DFT results

HSE06 run on RbPt3AlO8 (space group Cm, No. 8) finished: theoretical VBM–CBM gap = 2.87 eV
r2SCAN run on LiAg2Cl4 (space group Imma, No. 74) finished: theoretical VBM–CBM gap = 0.07 eV
r2SCAN run on ZrPtCu (space group I4mm, No. 107) finished: theoretical VBM–CBM gap = 0.00 eV
r2SCAN+rVV10 run on Rb7H5S (space group Cmcm, No. 63) finished: theoretical VBM–CBM gap = 2.75 eV
HSE06 run on K2PuHfSe4 (space group P2/m, No. 10) finished: theoretical VBM–CBM gap = 0.00 eV
HSE06 run on CsAg3TiSe4 (space group P-43m, No. 215) finished: theoretical VBM–CBM gap = 2.11 eV
r2SCAN run on YPdPtAu (space group Pmmm, No. 47) finished: theoretical VBM–CBM gap = 0.00 eV
HSE06 run on AgCuP2S6 (space group C2/c, No. 15) finished: theoretical VBM–CBM gap = 2.66 eV